Relaxed structures from a DFT study of the Ga vacancy at the Ga core of the 90° Shockley partial in GaSb (F-43m)

They can include metastable forms and reference structures, such as a clean host or a free molecule. Learned potentials proposed many of the starting structures, and made any amorphous part.

The defect in the dipole's cell (Ga287Sb288, charge +1), relaxed in r2SCAN:
575
Lattice="21.2393 -21.3152 0.0118 23.7565 21.3152 -0.032 0 0 17.3492" pbc="T T T"
Sb 11.884 -11.092 0.01
Sb 19.447 -11.083 0.005
Ga 21.957 -10.204 0.005
Sb 29.43 -7.575 0.006
Sb 21.983 -7.544 0.011
Ga 24.492 -6.658 0.009
Ga 31.919 -6.706 0.028
Sb 31.965 -4.055 0.024
Sb 24.602 -3.997 0.011
Ga 19.633 -3.098 0.003
Ga 27.114 -3.104 0.003
Sb 19.943 -0.447 -0.008
Sb 22.842 3.104 0.01
Sb 38.358 3.064 -0.004
Sb 8.283 3.175 -0.005
Ga 25.372 4.012 0.005
Ga 18 4.056 0.043
Sb 33.099 6.604 0.019
Sb 18.073 6.688 0.035
Sb 25.503 6.673 0.004
Ga 35.63 7.524 -0.014
Ga 13.142 7.567 0.013
Ga 20.556 7.569 0.015
Ga 28.029 7.559 0.002
Sb 13.129 10.192 0.009
Sb 20.582 10.215 0.012
Sb 28.081 10.231 -0.005
Ga 15.617 11.047 0.042
Ga 23.069 11.116 -0.005
Ga 30.603 11.128 0.002
Sb 23.037 13.773 -0.014
Sb 30.598 13.816 -0.019
Ga 18.061 14.575 -0.011
Ga 25.531 14.668 -0.023
Ga 20.41 18.184 -0.026
Sb 15.533 3.211 0.066
Ga 33.072 3.908 0.068
Sb 15.588 13.684 0.077
Ga 34.466 -3.262 0.192
Ga 14.898 0.654 0.401
Sb 34.987 -0.681 0.696
Ga 12.615 0.645 1.478
Sb 37.632 -0.656 1.908
Sb 13.255 -3.834 2
Ga 13.18 -6.536 2.086
Sb 31.091 -0.501 2.128
Ga 26.253 0.455 2.1
Ga 42.552 0.477 2.099
Sb 11.878 3.165 2.106
Ga 7.024 4.083 2.13
Sb 36.889 6.571 2.147
Ga 9.423 7.586 2.126
Sb 26.804 13.79 2.148
Ga 29.314 14.698 2.15
Sb 21.666 17.296 2.139
Ga 24.137 18.203 2.125
Sb 23.831 20.866 2.089
Sb 18.404 -18.188 2.159
Ga 20.897 -17.291 2.156
Sb 20.763 -14.638 2.164
Sb 28.19 -14.604 2.157
Ga 15.661 -13.786 2.169
Ga 23.257 -13.756 2.16
Sb 15.652 -11.094 2.16
Sb 23.205 -11.1 2.169
Sb 30.634 -11.101 2.161
Ga 33.129 -10.281 2.183
Ga 10.626 -10.155 2.178
Ga 18.178 -10.198 2.175
Ga 25.698 -10.212 2.169
Sb 33.116 -7.657 2.179
Sb 25.715 -7.558 2.176
Sb 18.206 -7.523 2.182
Sb 10.645 -7.449 2.162
Ga 20.737 -6.652 2.181
Ga 28.209 -6.681 2.172
Sb 20.851 -3.988 2.187
Sb 28.296 -4.023 2.174
Sb 5.483 -3.95 2.168
Ga 38.007 -3.271 2.166
Ga 30.791 -3.16 2.195
Ga 15.873 -3.051 2.166
Ga 23.381 -3.096 2.176
Ga 7.994 -2.996 2.189
Sb 23.694 -0.444 2.155
Ga 5.139 0.47 2.178
Ga 18.895 0.454 2.225
Sb 4.602 3.102 2.151
Sb 19.159 3.106 2.206
Sb 26.627 3.102 2.161
Ga 36.94 3.859 2.159
Ga 21.652 4.004 2.191
Ga 29.2 3.965 2.164
Ga 14.294 4.145 2.179
Sb 29.295 6.643 2.163
Sb 21.769 6.66 2.182
Sb 14.36 6.757 2.201
Ga 31.84 7.507 2.199
Ga 16.853 7.565 2.2
Ga 24.267 7.566 2.174
Sb 16.862 10.197 2.206
Sb 24.313 10.227 2.166
Sb 31.873 10.207 2.169
Ga 19.338 11.092 2.18
Ga 26.819 11.124 2.16
Sb 19.3 13.739 2.172
Ga 21.775 14.643 2.156
Ga 35.592 -6.813 2.285
Sb 16.409 -0.437 2.274
Sb 7.751 -0.327 2.298
Sb 34.288 3.007 2.29
Sb 35.562 -4.182 2.381
Ga 33.541 0.442 2.612
Sb 12.706 -0.405 3.946
Ga 12.079 -2.999 4.224
Sb 41.258 -0.456 4.213
Ga 29.851 0.442 4.249
Ga 38.674 0.456 4.185
Sb 22.133 -18.201 4.33
Ga 24.605 -17.3 4.332
Sb 24.485 -14.653 4.336
Sb 16.977 -14.64 4.333
Ga 19.492 -13.754 4.334
Ga 26.958 -13.757 4.341
Sb 11.885 -11.104 4.34
Sb 19.449 -11.091 4.339
Sb 26.907 -11.116 4.344
Ga 29.39 -10.256 4.336
Ga 14.396 -10.154 4.321
Ga 21.96 -10.212 4.341
Sb 21.984 -7.551 4.346
Sb 29.383 -7.625 4.343
Sb 14.414 -7.457 4.299
Ga 31.881 -6.849 4.347
Ga 24.49 -6.662 4.345
Ga 9.39 -6.502 4.338
Sb 31.879 -4.233 4.339
Sb 24.596 -4.003 4.345
Sb 9.416 -3.791 4.328
Ga 4.127 -3.112 4.32
Ga 27.104 -3.118 4.342
Sb 3.78 -0.453 4.271
Sb 27.355 -0.459 4.318
Ga 1.268 0.465 4.28
Sb 15.448 3.108 4.318
Sb 38.332 3.1 4.309
Sb 8.21 3.248 4.314
Ga 25.392 4.003 4.338
Ga 40.858 4.012 4.292
Ga 10.675 4.137 4.275
Sb 25.515 6.668 4.336
Sb 10.661 6.757 4.288
Ga 20.531 7.535 4.348
Ga 35.63 7.508 4.325
Ga 28.038 7.56 4.328
Sb 20.568 10.187 4.342
Sb 28.09 10.234 4.323
Ga 23.053 11.096 4.335
Ga 30.612 11.142 4.328
Sb 23.02 13.753 4.324
Sb 30.625 13.832 4.312
Ga 18.062 14.601 4.349
Ga 25.511 14.646 4.313
Sb 25.397 17.303 4.297
Ga 20.42 18.205 4.301
Ga 16.962 -6.609 4.359
Sb 39.226 -4.066 4.358
Sb 17.056 -3.938 4.383
Ga 19.624 -3.087 4.365
Sb 19.975 -0.441 4.448
Ga 15.183 0.439 4.428
Ga 22.524 0.453 4.377
Sb 22.866 3.102 4.355
Sb 30.426 3.058 4.362
Ga 17.932 3.99 4.364
Sb 18.043 6.642 4.364
Sb 33.091 6.593 4.4
Ga 13.137 7.609 4.361
Sb 13.126 10.23 4.36
Ga 15.627 11.039 4.381
Sb 15.61 13.665 4.416
Ga 34.289 -3.288 4.547
Ga 33.053 3.895 4.464
Ga 8.819 0.682 4.588
Sb 33.793 -0.695 5.071
Ga 11.067 0.664 5.669
Sb 31.139 -0.674 6.267
Sb 37.678 -0.501 6.419
Ga 42.507 0.462 6.395
Sb 11.826 3.135 6.401
Sb 23.816 20.87 6.42
Sb 18.371 -18.199 6.502
Ga 20.871 -17.303 6.505
Sb 20.747 -14.647 6.51
Sb 28.191 -14.611 6.521
Ga 23.245 -13.766 6.513
Ga 15.708 -13.732 6.504
Sb 15.673 -11.057 6.495
Sb 23.194 -11.11 6.516
Sb 30.635 -11.099 6.508
Ga 10.623 -10.177 6.509
Ga 18.197 -10.188 6.51
Ga 25.686 -10.225 6.518
Ga 33.121 -10.247 6.538
Sb 25.697 -7.575 6.52
Sb 33.113 -7.622 6.542
Sb 10.636 -7.482 6.5
Sb 18.224 -7.524 6.518
Ga 20.75 -6.651 6.519
Ga 28.195 -6.728 6.523
Ga 13.168 -6.558 6.49
Sb 28.251 -4.08 6.519
Sb 5.427 -4.011 6.481
Sb 20.865 -3.993 6.529
Sb 13.218 -3.87 6.481
Ga 30.739 -3.277 6.49
Ga 37.969 -3.167 6.506
Ga 7.92 -3.061 6.465
Ga 23.393 -3.101 6.522
Sb 7.328 -0.443 6.468
Ga 4.856 0.455 6.485
Ga 26.226 0.471 6.516
Sb 4.595 3.115 6.487
Sb 19.12 3.089 6.537
Sb 26.604 3.113 6.52
Ga 14.307 4.007 6.498
Ga 21.63 3.985 6.52
Ga 29.159 3.998 6.503
Ga 37.048 3.99 6.517
Ga 7.036 4.073 6.504
Sb 21.755 6.645 6.516
Sb 14.335 6.655 6.506
Sb 29.276 6.663 6.507
Sb 36.955 6.66 6.492
Ga 16.82 7.527 6.53
Ga 24.258 7.542 6.505
Ga 31.814 7.538 6.537
Ga 9.426 7.585 6.471
Sb 16.848 10.169 6.546
Sb 24.301 10.203 6.501
Sb 31.859 10.219 6.505
Ga 19.331 11.059 6.51
Ga 26.805 11.091 6.493
Sb 19.305 13.705 6.501
Sb 26.775 13.754 6.481
Ga 21.768 14.643 6.49
Ga 29.279 14.645 6.472
Sb 21.661 17.302 6.476
Ga 24.133 18.206 6.464
Ga 35.601 -6.799 6.589
Ga 15.807 -3.009 6.566
Sb 23.706 -0.451 6.553
Ga 18.66 0.45 6.61
Sb 34.525 3.063 6.631
Sb 35.572 -4.169 6.652
Sb 16.062 -0.353 6.776
Ga 35.247 0.49 6.938
Sb 11.018 -0.431 8.124
Ga 11.702 -3.005 8.536
Ga 38.915 0.436 8.541
Sb 9.212 -3.982 8.644
Sb 27.535 -0.463 8.609
Sb 41.403 -0.464 8.607
Ga 8.556 0.408 8.612
Ga 30.124 0.446 8.551
Sb 8.268 3.087 8.623
Sb 30.468 3.088 8.642
Ga 10.675 4.085 8.573
Sb 10.652 6.707 8.632
Sb 30.551 13.753 8.65
Ga 25.512 14.649 8.65
Sb 25.403 17.307 8.635
Ga 20.412 18.185 8.649
Sb 22.136 -18.206 8.674
Ga 24.614 -17.309 8.675
Sb 24.5 -14.654 8.681
Sb 16.977 -14.631 8.678
Ga 19.488 -13.746 8.682
Ga 26.973 -13.737 8.691
Sb 11.883 -11.1 8.683
Sb 19.446 -11.083 8.685
Sb 26.93 -11.093 8.69
Ga 14.4 -10.175 8.671
Ga 21.956 -10.204 8.685
Ga 29.427 -10.241 8.695
Sb 29.435 -7.588 8.695
Sb 14.43 -7.489 8.656
Sb 21.983 -7.544 8.691
Ga 24.492 -6.657 8.69
Ga 31.921 -6.709 8.706
Ga 9.3 -6.643 8.664
Ga 16.971 -6.628 8.69
Sb 31.967 -4.056 8.7
Sb 39.215 -4.099 8.651
Sb 17.071 -3.964 8.706
Sb 24.604 -3.997 8.692
Ga 4.139 -3.117 8.658
Ga 19.625 -3.101 8.701
Ga 27.116 -3.106 8.682
Sb 3.773 -0.458 8.7
Ga 1.235 0.451 8.669
Ga 22.454 0.452 8.704
Sb 22.828 3.095 8.7
Sb 38.356 3.064 8.672
Sb 15.498 3.212 8.708
Ga 33.073 3.906 8.742
Ga 17.976 4.043 8.702
Ga 25.36 4.001 8.688
Ga 40.853 4.022 8.654
Sb 33.098 6.6 8.692
Sb 18.059 6.678 8.698
Sb 25.49 6.659 8.682
Ga 28.014 7.538 8.679
Ga 35.63 7.52 8.66
Ga 13.134 7.559 8.664
Ga 20.544 7.557 8.685
Sb 13.128 10.184 8.672
Sb 20.572 10.205 8.684
Sb 28.058 10.201 8.669
Ga 15.613 11.048 8.712
Ga 23.058 11.102 8.669
Ga 30.576 11.084 8.676
Sb 15.588 13.684 8.749
Sb 23.021 13.759 8.66
Ga 18.061 14.575 8.662
Sb 19.915 -0.45 8.753
Ga 34.469 -3.262 8.867
Ga 14.861 0.658 9.018
Sb 34.994 -0.681 9.368
Ga 12.55 0.632 9.965
Sb 37.636 -0.659 10.584
Sb 13.165 -3.792 10.718
Sb 11.894 3.153 10.703
Sb 18.398 -18.19 10.842
Ga 20.889 -17.292 10.843
Sb 28.216 -14.663 10.842
Sb 20.759 -14.64 10.845
Ga 15.658 -13.789 10.848
Ga 23.252 -13.756 10.844
Sb 15.65 -11.097 10.843
Sb 23.205 -11.101 10.848
Sb 10.631 -7.477 10.83
Ga 13.149 -6.5 10.783
Sb 5.431 -4 10.834
Ga 38.008 -3.276 10.841
Ga 7.94 -3.095 10.84
Ga 15.795 -3.019 10.848
Sb 31.099 -0.502 10.801
Sb 23.699 -0.447 10.848
Ga 26.257 0.454 10.782
Ga 42.531 0.473 10.799
Sb 4.63 3.096 10.83
Sb 26.625 3.1 10.839
Ga 36.938 3.86 10.836
Ga 7.089 4.007 10.794
Ga 29.199 3.961 10.84
Ga 14.291 4.165 10.832
Sb 29.291 6.636 10.838
Sb 36.886 6.571 10.824
Ga 9.458 7.508 10.842
Ga 24.246 7.549 10.85
Sb 24.294 10.209 10.842
Sb 31.866 10.193 10.843
Ga 26.8 11.1 10.835
Sb 19.296 13.734 10.847
Sb 26.776 13.762 10.823
Ga 21.771 14.637 10.833
Ga 29.282 14.653 10.819
Sb 21.661 17.29 10.817
Ga 24.13 18.195 10.807
Sb 23.801 20.855 10.808
Sb 30.65 -11.159 10.861
Ga 33.133 -10.301 10.855
Ga 10.622 -10.172 10.853
Ga 18.175 -10.201 10.855
Ga 25.696 -10.209 10.854
Sb 33.117 -7.673 10.854
Sb 25.717 -7.557 10.855
Sb 18.207 -7.528 10.867
Ga 20.737 -6.655 10.861
Ga 28.212 -6.683 10.852
Sb 20.852 -3.992 10.874
Sb 28.302 -4.025 10.85
Ga 30.795 -3.161 10.871
Ga 23.381 -3.097 10.857
Sb 7.626 -0.437 10.903
Ga 5.048 0.451 10.86
Sb 19.1 3.093 10.886
Ga 21.61 3.988 10.87
Sb 21.745 6.645 10.858
Sb 14.352 6.768 10.859
Ga 31.837 7.498 10.875
Ga 16.848 7.564 10.865
Sb 16.858 10.195 10.875
Ga 19.334 11.088 10.853
Ga 35.591 -6.821 10.96
Sb 16.179 -0.39 11.047
Ga 18.735 0.448 10.957
Sb 34.289 3.008 10.965
Sb 35.563 -4.188 11.056
Ga 33.548 0.441 11.285
Sb 11.97 -0.19 12.514
Ga 11.901 -2.87 12.895
Sb 41.24 -0.464 12.904
Ga 29.863 0.443 12.922
Ga 38.662 0.453 12.867
Sb 22.148 -18.203 13.007
Ga 24.626 -17.306 13.003
Sb 24.494 -14.658 13.009
Sb 16.974 -14.646 13.009
Ga 19.487 -13.757 13.01
Ga 26.974 -13.778 13.006
Sb 11.881 -11.103 13.019
Sb 19.449 -11.096 13.015
Sb 26.916 -11.132 13.014
Ga 29.4 -10.271 13.01
Ga 21.958 -10.214 13.016
Ga 14.389 -10.144 12.998
Sb 21.988 -7.556 13.02
Sb 29.388 -7.636 13.017
Sb 14.404 -7.444 12.971
Ga 31.885 -6.857 13.02
Ga 24.491 -6.661 13.019
Ga 9.364 -6.554 13.001
Ga 16.952 -6.595 13.031
Sb 31.881 -4.239 13.014
Sb 39.222 -4.074 13.036
Sb 24.603 -4.005 13.018
Sb 9.346 -3.863 12.991
Sb 17.026 -3.924 13.042
Ga 4.131 -3.127 13.002
Ga 19.599 -3.083 13.035
Ga 27.108 -3.114 13.014
Sb 3.795 -0.468 12.988
Sb 27.372 -0.458 12.989
Ga 1.278 0.462 12.982
Ga 9.082 0.532 12.952
Ga 22.492 0.452 13.049
Sb 8.325 3.116 12.967
Sb 15.359 3.142 13.019
Sb 22.847 3.099 13.027
Sb 30.43 3.06 13.037
Sb 38.326 3.097 12.988
Ga 10.8 3.931 13.017
Ga 17.88 3.981 13.047
Ga 25.379 3.999 13.01
Ga 40.85 4.009 12.971
Sb 10.714 6.611 13.007
Sb 18.017 6.636 13.039
Sb 25.505 6.663 13.01
Ga 20.512 7.527 13.025
Ga 35.629 7.509 13.004
Ga 13.145 7.579 13.045
Ga 28.03 7.551 13.002
Sb 13.122 10.205 13.036
Sb 20.558 10.181 13.018
Sb 28.079 10.222 12.998
Ga 23.046 11.09 13.013
Ga 30.6 11.123 13.001
Sb 23.017 13.747 13.003
Sb 30.602 13.807 12.983
Ga 18.058 14.592 13.026
Ga 25.509 14.64 12.993
Sb 25.397 17.296 12.978
Ga 20.416 18.199 12.981
Sb 19.925 -0.435 13.124
Ga 14.71 0.529 13.13
Ga 33.054 3.896 13.14
Sb 33.091 6.594 13.077
Ga 15.623 11.022 13.056
Sb 15.606 13.651 13.091
Ga 34.29 -3.292 13.222
Sb 33.797 -0.698 13.744
Sb 31.144 -0.675 14.942
Ga 13.152 -6.514 15.145
Sb 13.176 -3.804 15.094
Ga 7.961 -3.042 15.147
Sb 37.667 -0.506 15.098
Sb 7.65 -0.381 15.084
Ga 5.073 0.464 15.095
Ga 42.508 0.46 15.076
Sb 4.642 3.106 15.143
Ga 7.102 4.018 15.149
Ga 9.454 7.546 15.135
Ga 24.139 18.205 15.145
Sb 23.822 20.868 15.109
Sb 18.375 -18.2 15.174
Ga 20.875 -17.305 15.173
Sb 28.22 -14.65 15.167
Sb 20.748 -14.649 15.181
Ga 23.245 -13.769 15.18
Ga 15.705 -13.735 15.176
Sb 15.673 -11.061 15.161
Sb 23.195 -11.113 15.186
Sb 30.645 -11.126 15.175
Ga 33.125 -10.26 15.213
Ga 10.623 -10.167 15.19
Ga 18.196 -10.189 15.18
Ga 25.686 -10.226 15.178
Sb 25.699 -7.576 15.188
Sb 33.113 -7.632 15.217
Sb 10.634 -7.466 15.174
Sb 18.226 -7.526 15.178
Ga 20.751 -6.654 15.186
Ga 28.193 -6.721 15.186
Sb 28.251 -4.076 15.188
Sb 5.457 -3.98 15.167
Sb 20.865 -3.997 15.185
Ga 30.74 -3.277 15.162
Ga 37.965 -3.172 15.182
Ga 23.393 -3.102 15.187
Ga 15.766 -2.978 15.212
Sb 23.722 -0.453 15.2
Ga 26.237 0.473 15.177
Sb 11.864 2.851 15.242
Sb 19.096 3.092 15.208
Sb 26.608 3.116 15.187
Ga 21.616 3.986 15.189
Ga 29.161 4.001 15.175
Ga 37.044 3.99 15.194
Sb 14.319 6.643 15.208
Sb 21.751 6.648 15.191
Sb 29.278 6.667 15.181
Sb 36.953 6.659 15.169
Ga 16.814 7.51 15.218
Ga 24.258 7.547 15.18
Ga 31.816 7.543 15.213
Sb 16.84 10.156 15.225
Sb 24.307 10.211 15.177
Sb 31.861 10.227 15.181
Ga 19.326 11.052 15.188
Ga 26.814 11.104 15.169
Sb 19.302 13.7 15.179
Sb 26.794 13.771 15.159
Ga 21.768 14.641 15.168
Ga 29.304 14.669 15.152
Sb 21.665 17.301 15.154
Ga 35.6 -6.807 15.263
Sb 35.569 -4.176 15.328
Ga 18.558 0.463 15.251
Sb 34.522 3.062 15.308
Ga 14.257 3.985 15.251
Sb 15.899 -0.31 15.397
Ga 35.24 0.489 15.617
Sb 11.225 -0.143 16.764
Ga 11.826 -2.848 17.208
Ga 30.123 0.447 17.224
Ga 38.909 0.436 17.214
Sb 22.151 -18.206 17.332
Ga 24.63 -17.313 17.328
Sb 24.506 -14.657 17.341
Sb 16.978 -14.632 17.349
Ga 26.977 -13.74 17.327
Sb 26.93 -11.094 17.344
Ga 14.403 -10.174 17.33
Ga 29.42 -10.223 17.34
Sb 14.436 -7.487 17.293
Ga 9.358 -6.55 17.343
Ga 16.977 -6.624 17.343
Sb 39.213 -4.1 17.327
Sb 17.078 -3.96 17.331
Sb 9.293 -3.844 17.335
Ga 4.174 -3.088 17.341
Sb 27.534 -0.461 17.278
Sb 41.395 -0.466 17.279
Sb 3.91 -0.422 17.325
Ga 1.324 0.458 17.31
Ga 8.709 0.543 17.327
Ga 22.476 0.458 17.334
Sb 30.468 3.089 17.315
Ga 40.855 4.023 17.325
Ga 10.748 4.084 17.273
Sb 10.663 6.714 17.317
Sb 25.431 17.328 17.313
Ga 19.49 -13.745 17.352
